Simulation summary

| formula | symmetry | case | theory | remark | W–H–W bond angle [degrees] |
|---|---|---|---|---|---|
| 2H-WSe₂ | No. 194 | W vacancy defect paired with a H interstitial (Vac_W–Hᵢ), 2H polytype, at the measured lattice, charge -1, C2v symmetry, atom: the defect's H, with 2 W as neighbours | r2SCAN | the ground state's spin is unsure; may depend on the cell's size and k-points | 117 |